Co₆PtNi (#187) (uniaxially strained by +0.8% along [0001]) was studied in SevenNet-l3i5 (machine-learned potential), where its volume equals 12 Å³ per atom.

Within HSE06@PBE, InGaO₃ (#148) ((0001) biaxial strain, ε = -0.8%) is found to have a calculated smallest direct gap of 3.523 eV. Experiment gives unstrained InGaO3 (β-Ga2O3 type, C2/m) a band gap of 3.3 eV (approximate).

Within DFT (LDA), Fe₄Pd (#69) (remark: doubtful: it includes the strain energy of another functional's geometry) is found to have a formation energy of 0.1 eV per atom.

Within DFT-PBE, Ba₂CaMoO₆ (#87) is found to have a calculated band gap of 2.2 eV.